crystal & space group & case & functional & remark & result \\
\hline
SrAg$_3$Ga$_2$ & P6/mmm, hexagonal & Pb replacing Ga (Pb$_\text{Ga}$), 1 in every 12 substituted & HISS & - & N(E) within ~0.4 eV of E$_F$ 0.374 states/eV per atom \\
Ta$_2$W$_2$SSe$_7$ & Pm, monoclinic & neutral Cu interstitial defect (Cu$_\text{i}$), 24 atoms per supercell & BEEF-vdW & - & N(E) within ~0.4 eV of E$_F$ 0.406 states/eV per atom \\
Ba$_2$AuIn$_4$Ge$_3$ & C222, orthorhombic & Ga replacing Ge (Ga$_\text{Ge}$) (4-fold site), 1 in every 9 substituted & DFT (r2SCAN) & - & N(E) within ~0.4 eV of E$_F$ 0.355 states/eV per atom \\
TaCoSi & F$\bar{4}$3m, cubic & vanadium replacing Ta, 1 in every 8 substituted & r2SCAN+rVV10 & - & substitutional energy 0.40 eV \\
Mo$_6$AgSe$_8$ Chevrel phase & - & neutral Se-site vacancy (V$_\text{Se}$) (next to 4 Mo), 30-atom supercell, referenced to the pure elements & r2SCAN-L & doubtful: it includes the strain energy of another functional's geometry & E$_f$ 2.13 eV \\
MnCu$_2$Zn$_6$ & C2/m, monoclinic & (010) face, 5.7 Å slab & DFT (PBEsol) & not the ground state & E$_{surf}$ 1.41 J/m2 \\
Hf$_3$CP & Cmcm, orthorhombic & - & DFT (PBEsol) & - & atomic volume 15.5 A^3/atom \\
Ca3Cu2Al7 & C2/m & (100) surface, 4.5 Å film & DFT (r2SCAN) & - & N(E) within ~0.2 eV of E$_F$ 0.581 states/eV per atom \\
CrSnO2 & P63/mmc & neutral Cr interstitial, 32-atom cell & PBEsol+DMFT & - & largest screened d-shell local moment in the paramagnetic phase 3.629 Bohr magnetons; maximum short-time (τ = 0) d-shell moment 3.833 Bohr magnetons \\
Cd3Zn2SeTe4 & Imm2 & (010) surface, 8.8 Å film & MACE-MPA-0 (machine-learned potential) & - & E$_{surf}$ 0.18 J/m2 \\
Li$_2$InAlSe$_4$ & I$\bar{4}$2m, tetragonal & neutral Li-site vacancy (V$_\text{Li}$), 40 atoms per supercell & DFT (PBEsol) & - & calculated width of the largest electronic gap close to E$_F$ 1.344 eV; calculated occupied-unoccupied gap 0.000 eV \\
InAl$_4$P$_4$As & R3m, rhombohedral & (11$\bar{2}$0) face, 4.0 Å slab & PBEsol+D3(BJ) & - & EA 3.63 eV \\